Computed values

According to r2SCAN+rVV10, Zr3Si2 (space group P4/mbm) has an E_form of -0.95 eV per atom. Experimentally, it has a formation enthalpy of -385 kJ/mol (298 K). According to RPBE, the (110) surface of HfTi2P (space group P42/n) has a DFT-RPBE adsorption energy E_ads of N of -1.72 eV. At the G₀W₀@r2SCAN (with r2SCAN's spin-orbit coupling added) level, ordered ZnTe0.2Se0.8 (space group R3m) shows a calculated lowest direct G₀W₀ quasiparticle gap including SOC of 1.47 eV and a calculated ΔE_g (direct minus fundamental, SOC-corrected G0W0) of 0.00 eV. According to r2SCAN+rVV10, HfZrS6 (space group Pm) has an average volume per atom of 20.7 Å^3/atom. At the r2SCAN+rVV10 level, Nd4ZnTe3 (space group Pm-3m) shows an E_form of -1.34 eV per atom. According to r²SCAN, Er4AlS2 (space group Cmcm) has an average volume per atom of 23.4 Å^3/atom. At the derived from HSE06, and from the study of doping limits (r2SCAN, against HSE06's band edges) level, BaCuScS3 (space group Cmcm) shows a width of the Fermi-level window between the doping limits of 2.12 eV. At the HSE level, defect chalcopyrite zinc gallium selenide (space group I-4) shows a calculated smallest direct band-gap energy E_g,dir of 2.49 eV, a density ρ of 5.04 g/cm³ and an energy relative to the most stable decomposition products of -26 meV/atom. Experimentally, ZnGa2Se4 (I-4) has a band gap of 2.2 eV (defect chalcopyrite, 298 K, approximate) and a density of 5.21 g/cm³ (defect chalcopyrite, structure assignment uncertain). At the r²SCAN level, CaGaN (space group P4/nmm) shows a magnetic moment per atom of 0.00 Bohr magnetons per atom. According to r2SCAN+rVV10, ordered VTe0.5Se1.5 (space group Pm) has a density ρ of 5.91 g/cm³, an energy relative to the most stable decomposition products of 74 meV/atom, a cohesive energy per atom of 4.18 eV per atom and a N(E_F) of 0.40 per eV per atom. According to r2SCAN+rVV10, the (10-10) surface of La3CuSiS7 (space group P63) has an electron affinity (semilocal DFT) of 3.63 eV and an ionization potential (semilocal DFT) of 5.61 eV. At the GGA-PBEsol level, L21 Ni2ZrGa shows a calculated E_g of 0.00 eV. Experimentally, Ni2ZrGa (Fm-3m) has a band gap of 0 eV (L2_1 Heusler, a metal, no gap).